Crystal  Symmetry  Theory  Remark  Formation enthalpy [eV/atom]
BaCa2Mg  Fm-3m  rev-vdW-DF2  -  -0.01
PVO4  No. 141  rSCAN  doubtful: it includes the strain energy of another functional's geometry  -2.47
calcium zinc platinum nitride Ca2ZnPtN  No. 123  optB88-vdW  -  -0.79
scandium indium nitride ScIn2N3  No. 36  PET-OMAD-S+D3(BJ) (machine-learned potential)  -  -0.66
beryllium copper gallium telluride BeCuGaTe3  No. 8  r2SCAN+SOC  -  -0.36
Ti-Rh-Zn compound Ti3RhZn2  No. 99  DFT-HSE06  -  -0.44
silver aluminum gallium oxide Ag3Al2GaO6  No. 12  DFT-r2SCAN  -  -1.93
HfTiSi2C4  P3m1  MS0  -  -0.03
zircon ScVO4  -  TPSS  doubtful: it includes the strain energy of another functional's geometry  -2.86
MoCdInF6  P312  DFT-r2SCAN  -  -2.33
ordered HgS0.25Se0.5Te0.25  No. 65  SevenNet-l3i5 (machine-learned potential)  -  -0.02
hafnium molybdenum nickel silicide HfMoNiSi2  No. 119  PET-OMat-S (machine-learned potential)  -  -0.44